{"compound": "LiLuOF2", "space_group": "Cmcm", "method": "HSE06 hybrid DFT", "calculated energy band gap [eV]": 6.59}
{"compound": "Cs5CoCl4F4", "space_group": "Cmmm", "method": "r2SCAN meta-GGA", "remark": "the magnetic order is undecided", "largest atomic magnetic moment [Bohr magnetons]": 3.02, "magnetization [T]": 0.11}
{"compound": "Co2O3", "space_group": "R-3c, No. 167", "method": "r2SCAN+U", "average volume per atom [Å^3/atom]": 8.5}
{"compound": "LiFeF4", "space_group": "I41md", "method": "r2SCAN+U", "theoretical density [g cm⁻³]": 3.58}
{"compound": "LiPF6", "space_group": "P312", "method": "r2SCAN meta-GGA", "magnetic moment [Bohr magnetons per atom]": 0.00}
{"compound": "MnSb2Te4", "space_group": "R-3m, No. 166", "method": "DFT (PBE)", "magnetic moment [Bohr magnetons per atom]": 0.00}
{"compound": "NdO(OH)", "space_group": "P2_1, No. 4", "method": "r2SCAN+rVV10", "remark": "4f levels left out", "calculated energy band gap [eV]": 4.46}
{"compound": "Lu2CoMoO6", "space_group": "P2_1/m, No. 11", "method": "r2SCAN+U", "magnetic moment [Bohr magnetons per atom]": 0.00}
{"compound": "PbMoTeO6", "space_group": "P-42_1m, No. 113", "method": "r2SCAN meta-GGA", "ΔEf [eV/atom]": -1.59}
{"compound": "trigonal Cs3Bi2Br9", "method": "r2SCAN meta-GGA", "r2SCAN electronic dielectric constant": 3.89}
{"compound": "Li4MgP2", "space_group": "Pmm2, No. 25", "method": "LAK", "calculated lowest direct bandgap [eV]": 2.27}
{"compound": "Ba3Cu2Cd4Ge6", "space_group": "I4/mmm", "method": "PET-MAD, harmonic (on a structure that the potential relaxed and DFT didn't)", "wavenumber of the lowest-lying q = 0 optical phonon computed with an ML potential (negative for an unstable mode) [1/cm]": 19, "ML-potential frequency of the top Gamma-point phonon excluding the LO shift [1/cm]": 196, "lowest phonon frequency at cell-doubling wavevectors from a machine-learning potential (negative if imaginary) [1/cm]": 18, "imaginary soft-mode frequency from an ML potential (most negative value, 0 if none) [1/cm]": 0, "highest phonon frequency from a machine-learned interatomic potential [1/cm]": 196, "average vibrational frequency calculated with a machine-learned force field [1/cm]": 107}
{"compound": "CsRbO", "space_group": "R-3m, No. 166", "method": "vdW-DF3-opt2", "average volume per atom [Å^3/atom]": 30.2}
{"compound": "Fe3Be8Al", "space_group": "I-42d, No. 122", "method": "r2SCAN meta-GGA", "theoretical density [g cm⁻³]": 4.17, "energy relative to competing phases [meV/atom]": 13, "energy of cohesion [eV/atom]": 4.20, "total DOS at the Fermi energy [per eV per atom]": 0.30}
{"compound": "TiV4PdSb2", "space_group": "P-4m2, No. 115", "method": "r2SCAN meta-GGA", "largest atomic magnetic moment [Bohr magnetons]": 1.36, "magnetization [T]": 0.00, "magnitude of the spin polarisation P at the Fermi energy [%]": 0.0, "energy of the lowest non-ferromagnetic order relative to the ferromagnetic state [meV per magnetic atom]": -52}
{"compound": "TlBiPo2", "space_group": "P63/mmc", "system": "start: r²SCAN", "method": "GW (G0W0 from r2SCAN)", "calculated energy band gap [eV]": 0.49}
{"compound": "Co3Fe3O8", "space_group": "R-3m, No. 166", "method": "r2SCAN meta-GGA", "magnetic moment [Bohr magnetons per atom]": 0.64}
{"compound": "TiMnAu", "space_group": "P4/nmm, No. 129", "method": "r2SCAN meta-GGA", "ΔEf [eV/atom]": -0.34}
{"compound": "Cs2NaLaAs2", "space_group": "P3m1, No. 156", "method": "r2SCAN meta-GGA", "ΔEf [eV/atom]": -0.81}
{"compound": "Na2CaTi2O5", "space_group": "C2/m, No. 12", "method": "r2SCAN meta-GGA", "theoretical density [g cm⁻³]": 3.86, "energy relative to competing phases [meV/atom]": 36, "energy of cohesion [eV/atom]": 5.55}
{"compound": "post-perovskite NaNiF3", "method": "r2SCAN+rVV10", "largest atomic magnetic moment [Bohr magnetons]": 1.70, "magnetization [T]": 0.00, "energy of the lowest non-ferromagnetic order relative to the ferromagnetic state [meV per magnetic atom]": -12, "observed": "NaNiF3 (orthorhombic, Pnma): ordered moment = 2 μB (for Ni, 4.2 K); NaNiF3 (phase not stated): saturation moment per atom = 0.0118 μB (in a saturating field, 77 K, weak ferromagnetic moment of canted antiferromagnet)"}
{"compound": "ZnMn2PN4", "space_group": "I-42m, No. 121", "method": "r2SCAN meta-GGA", "largest atomic magnetic moment [Bohr magnetons]": 3.49, "magnetization [T]": 0.00, "magnitude of the spin polarisation P at the Fermi energy [%]": 0.0}
{"compound": "PrMgZn4", "space_group": "F-43m", "method": "r2SCAN meta-GGA", "average volume per atom [Å^3/atom]": 18.5}
{"compound": "TiO(OH)2", "space_group": "Cm", "method": "r2SCAN+rVV10", "calculated lowest direct bandgap [eV]": 3.93}